Calculated properties

Crystal  Space group  System  Theory  Remark  Result
ordered NiZr<sub>0.625</sub>Ti<sub>0.375</sub>  I4/mmm  -  r²SCAN  doubtful: the cells may be in different spin or electronic states, so their differences needn't come from the stated change  heat of formation -0.32 eV per atom
SrLa<sub>2</sub>HfO<sub>6</sub>  R3  P replacing O (P<sub>O</sub>) (next to 1 Hf, 2 La and 1 Sr), 1 out of 18  HSE06  -  ΔE<sub>sub</sub> 6.22 eV
Ga<sub>3</sub>Bi  P4mm  -  SG4  doubtful  electronic DOS in a window of about ±0.4 eV centered on the Fermi energy 0.481 states/eV per atom
Y<sub>2</sub>LuScO<sub>6</sub> (010) surface  P2<sub>1</sub>/c  10.9-Å-thick slab  PBEsol  -  VBM depth below vacuum 5.47 eV
anti-B-sesquioxide-type magnesium nitride (100) surface  C2/m  15.3-Å-thick slab  HSE06  -  electron affinity (EA) 3.05 eV
ordered TaSi<sub>0.5</sub>Ge<sub>1.5</sub>  Amm2  -  PET-OMat-S (machine-learned potential)  -  Voigt–Reuss–Hill shear modulus 98.81 GPa; Young's modulus (Voigt–Reuss–Hill average) 242.2 GPa; highest Γ-point phonon frequency of the simulation cell 278.0 1/cm; mixing energy relative to TaGe<sub>2</sub> and TaSi<sub>2</sub> in the I4/mmm structure 16.33 meV/atom; VRH Poisson's ratio 0.226; speed of sound (longitudinal, polycrystalline) 5.159 km/s
CeAgCd<sub>2</sub> (110) surface  Fm-3m  5.0-Å-thick slab  r2SCAN+SOC  -  net magnetization 0.27 μB/atom
SrZnSi  P6<sub>3</sub>/mmc  -  r2SCAN+D3(BJ)  -  heat of formation -0.53 eV per atom
BaI<sub>4</sub> (100) surface  P-1  11.5-Å-thick slab  r²SCAN  -  surface energy γ 0.15 J/m^2
ordered SrMg<sub>0.25</sub>Zn<sub>0.75</sub>  Pmm2  La replacing Sr (La<sub>Sr</sub>) (next to 2 Mg and 5 Zn), 1 out of 16  r²SCAN  -  ΔE<sub>sub</sub> 0.10 eV
kapellasite (H<sub>6</sub>Cu<sub>3</sub>ZnO<sub>6</sub>Cl<sub>2</sub>)  -  neutral missing O atom (v<sub>O</sub>), 36-atom supercell, referenced to the pure elements  SevenNet-0 (machine-learned potential)  -  formation energy 3.13 eV
RbICl  P-1  (100) surface, 9.1 Å film  PBEsol  -  theoretical VBM–CBM gap 1.95 eV
SrHOCl  P63mc  (11-20) surface, 10.3 Å film  HISS  -  VBM depth below vacuum 7.67 eV
Cd3HgZn3S7  R3m  neutral F interstitial, 42-atom cell, from the pure elements  PBEsol  -  formation energy -1.64 eV
InAu<sub>7</sub>Ge<sub>2</sub>  I4/mmm  -  r²SCAN  -  cell length a 4.357 angstrom; cell parameter along the c axis 20.02 angstrom
LuTlS<sub>2</sub>  R-3m  In replacing Tl (In<sub>Tl</sub>), 1 out of 7  r²SCAN  -  ΔE<sub>sub</sub> 0.43 eV